First-principles data

Mg2B2O5 (space group P-1), self-trapped hole
functional: r²SCAN
trapping energy: 1.12 eV
level above valence band: 2.52 eV
distortion energy: 1.40 eV
hopping barrier: 0.32 eV

antiperovskite Ca3BiN (space group No. 221), V_Bi center
functional: r²SCAN with HSE06 band edges
remark: further charges may be stable
unpaired electrons (charge +2): 1
unpaired electrons (charge +1): 0.00

(112) tetragonal double perovskite Sr2ZnWO6 surface, terminated by 2 O over O
functional: r²SCAN
surface energy: 1.05 J/m2

Ag2MgSnS4 (space group No. 111), N_S center
functional: DD-RSH-CAM
transition level above valence band (0/-1): 1.17 eV
transition level below conduction band (0/-1): 0.99 eV

LiGeBO4 (space group No. 82), Pm_Li center, in the growth that favours it most
functional: r²SCAN with HSE06 band edges
remark: further charges may be stable
formation energy with Fermi level at valence band top (charge +2): -4.17 eV
formation energy with Fermi level at valence band top (charge +1): 0.69 eV
formation energy with Fermi level at valence band top (charge 0): 4.67 eV

HfSiO4 (space group No. 141), nearest-neighbor Al_Si–Ti_Hf pair
functional: r²SCAN
transition level above valence band (0/-1): 0.13 eV
transition level above valence band (-1/-2): 3.94 eV
transition level above valence band (-2/-3): 5.95 eV

Zr0.75Nb2.25Zn3N (space group Fd-3m), random alloy
functional: r²SCAN
formation energy: -0.67 eV/atom

TlNdS2 (space group No. 166), V_S center, in the growth that favours it most
functional: r²SCAN+rVV10 with HSE06 band edges
formation energy with Fermi level in mid gap: 2.71 eV

NpCl3F (space group No. 12)
functional: r²SCAN+rVV10
net magnetic moment: 0.60 μB/atom

CsAgHfTe3 (space group No. 11), Ba_Cs center
functional: r²SCAN+rVV10 with HSE06 band edges
transition level above valence band (+1/0): 0.73 eV
transition level below conduction band (+1/0): 0.05 eV

ScCrC2 (space group P63/mmc), (10-10) surface, ending in Cr (out of CrC2) over 2 C (out of CrC2) and 2 Sc
functional: r²SCAN
outer atoms move out from slab middle (Cr): -0.13 Å

Mg3CdTe4 (space group No. 115), Li_Mg center, site 2f at 0.5 0.5 0.25
functional: r²SCAN+rVV10 with HSE06 band edges
remark: further charges may be stable
transition level above valence band (0/-1): 0.55 eV
transition level below conduction band (0/-1): 2.22 eV

CdGeAs0.208P1.792 (space group I-42d), random alloy
functional: r²SCAN+rVV10
mixing energy: 1.7 meV/atom
interaction parameter: 0.036 eV per shared site
density: 4.73 g/cm³
volume above Vegard's law: 0.0 %

(10-11) Ta6CN2 surface (space group No. 162), terminated by Ta over Ta, Ta and N
functional: r²SCAN
work function: 3.79 eV

CaY2ZrO6 (space group No. 146), V_O center, site 9b at 0.06 0.67 0.27
functional: DD-RSH-CAM
remark: further charges may be stable
transition level above valence band (-1/-2): 7.11 eV
transition level below conduction band (-1/-2): 0.47 eV

(131) Y6P5Se surface (space group No. 12), terminated by Y6P5Se over Y6P5Se
functional: r²SCAN
outer atoms move out from slab middle (Y): -0.12 Å
outer atoms move out from slab middle (P): 0.05 Å
outer atoms move out from slab middle (Se): 0.15 Å

(100) UAs2 surface (space group No. 129), terminated by UAs2 over UAs2
functional: r²SCAN
tensile surface stress averaged over directions: 0.7 N/m

Ca2Ti7O16 (space group R-3), (2-1-13) surface, ending in 5 O over 3 O, from the bulk band edges
functional: HSE06
electron affinity: 3.66 eV

(100) Ba2SnTe2S2 surface (space group No. 11), terminated by Te over Te and Sn, from the bulk band edges
functional: HSE06
electron affinity: 4.01 eV

(001) CuInSiTe4 surface (space group No. 82), terminated by half a plane of Te over CuIn, from the bulk band edges
functional: HSE06
electron affinity: 3.22 eV

(001) BaPtZnSn2 surface (space group No. 129), terminated by Pt over 2 Sn
functional: r²SCAN
work function: 4.94 eV

(001) Sr2SnO4 surface (space group No. 138), terminated by 2 O over 2 Sr
functional: r²SCAN
filled surface states above valence top: 0.19 eV
tensile surface stress averaged over directions: 0.9 N/m

LN-type ZnSnO3, hole trapped by its own lattice distortion
functional: r²SCAN
trapping energy: 0.37 eV
level above valence band: 1.02 eV
distortion energy: 0.65 eV

(001) B19 MoRh surface (space group No. 51), terminated by Rh over Mo
functional: r²SCAN
outer atoms move out from slab middle (Rh): -0.06 Å

FePSe (space group P21/c), (001) surface, ending in P over Se
functional: r²SCAN
outer atoms move out from slab middle (P): -0.41 Å

(101) AgBiF4 surface (space group No. 141), terminated by half a plane of F over Ag
functional: r²SCAN
tensile surface stress averaged over directions: -0.2 N/m

Sn5O2(PO4)2 (space group P-1)
functional: r²SCAN
volume: 17.5 Å³/atom

(210) α-Po surface, terminated by Po over Po
functional: r²SCAN+rVV10
outer atoms move out from slab middle (Po): -0.15 Å

(001) Sr3Sn2O7 surface (space group No. 139), terminated by O over Sr, from the bulk band edges
functional: r²SCAN
electron affinity: 1.76 eV

In2Ta3Cl9 (space group C2/m), Se on Cl's site, site 4g at 0 0.27 0, in the growth that favours it most
functional: r²SCAN+rVV10 with HSE06 band edges
remark: further charges may be stable
formation energy with Fermi level in mid gap: -0.14 eV

(100) FeV2S4 surface (space group No. 12), terminated by half a plane of Fe over S
functional: r²SCAN
tensile surface stress averaged over directions: -1.4 N/m

A15 Ti3Ir (space group Pm-3n), (100) surface, ending in half a plane of Ti2Ir over Ti
functional: r²SCAN
work function: 3.83 eV